Simulation summary

W4TiC5 [P-6m2] / hybrid DFT (HSE06) / net magnetization 0.06 Bohr magnetons per atom
L12 Ni3Mn, uniaxially strained by -1% along [110] / LDA (VWN) / net magnetization 1.09 Bohr magnetons per atom; vs expt.: unstrained Ni3Mn (Cu3Au type, Pm-3m): saturation moment per atom 1.1 μB (0 K, ordered)
VBrCl [P3m1] / HSE06+D3(BJ) (remark: not the ground state) / net magnetization 1.00 Bohr magnetons per atom
CuCeOSe [P4/nmm] / BEEF-vdW / net magnetization 0.25 Bohr magnetons per atom
RhNiF6 [R-3], under biaxial strain of -1.2% in the (0001) plane / DFT-PBEsol / net magnetization 0.37 Bohr magnetons per atom
CoBa2O3 [Immm] / PBEsol+SOC / net magnetization 0.26 Bohr magnetons per atom
Co2SrO3 [Cmmm] / PBEsol+SOC (remark: doubtful) / net magnetization 0.59 Bohr magnetons per atom
Co5Si [Cmmm] / MS-B86bl / net magnetization 1.19 Bohr magnetons per atom
Mn2SrAs2 [P-3m1], keeping the SrMn2P2 lattice / MS0 / net magnetization 1.26 Bohr magnetons per atom
GaIrRuV [F-43m] / TM / net magnetization 0.25 Bohr magnetons per atom
ordered Mo0.5W0.5Au5 [C2/m] / AM05 / net magnetization 0.11 Bohr magnetons per atom
full-Heusler Co2MnSb / LDA (VWN) / net magnetization 1.44 Bohr magnetons per atom
GaAl2Ni3Fe3Ta3 [Imm2] / DFT (r2SCAN) / net magnetization 0.50 Bohr magnetons per atom
V2Zr3CN4 [P3m1] / DFT (r2SCAN) / net magnetization 0.26 Bohr magnetons per atom
Ru2VZr [P4/mmm] / DFT-PBEsol / net magnetization 0.14 Bohr magnetons per atom
PtCo2Ti [P4/mmm], under biaxial strain of -1.5% in the (001) plane / DFT-PBEsol (remark: doubtful: the cell isn't fully relaxed) / net magnetization 0.00 Bohr magnetons per atom
PdFe5Pt2 [I4/mmm] / vdW-DF-cx / net magnetization 1.88 Bohr magnetons per atom
CuFe2IO6 [R3] / hybrid DFT (HSE06) / net magnetization 0.00 Bohr magnetons per atom
TlMnF6 [R-3] / PBEsol+U / net magnetization 0.50 Bohr magnetons per atom
Ti2WS5Te [P3m1], keeping the WMo2S5Te lattice / DFT-PBEsol / net magnetization 0.05 Bohr magnetons per atom
NiRh2Sb [I4/mmm] / hybrid DFT (HSE06) / net magnetization 0.40 Bohr magnetons per atom
NiPd4 [I4/mmm], uniaxially strained by +1% along [110] / hybrid DFT (HSE06) / net magnetization 0.50 Bohr magnetons per atom
Nb2VTiO8 [Immm] / SCAN / net magnetization 0.24 Bohr magnetons per atom
CrMnB2 [Amm2], keeping the WCrB2 lattice / OFR2 / net magnetization 0.71 Bohr magnetons per atom